DFT results

SrCaPb (Pnma), share: 15 by HSE06 with 15% exact exchange -> energy gap E$_{g}$ from HSE06 with a mixing parameter of 15% 0.51 eV